Calculated properties

| Formula | Symmetry | System | Theory | Result |
|---|---|---|---|---|
| zinc-blende AlP | F-43m | +1.6% biaxial strain in the (110) plane, other dimensions held | GFN1-xTB (tight binding) | strain energy per atom 5.277 meV per atom; direction-averaged in-plane stress σ$_{ip}$ (positive for tension) 2.399 GPa |
| trigonal GaIn$_5$N$_6$ | P3m1 | uniaxial [0001] strain of +2.4% | SevenNet-0 (machine-learned potential) | strain energy per atom 4.745 meV per atom; uniaxial stress (tension positive) 4.214 GPa |
| MgZnO2 | Cm | -1% uniaxial strain along [100] | rigid-ion Morse (force field) | strain energy per atom 0.291 meV per atom; uniaxial stress (tension positive) -0.799 GPa |
| KNbO3 | Amm2 | +4.5% shear strain between [001] and [010] | revPBE | strain energy per atom 0.492 meV per atom; τ$_{shear}$ 0.202 GPa |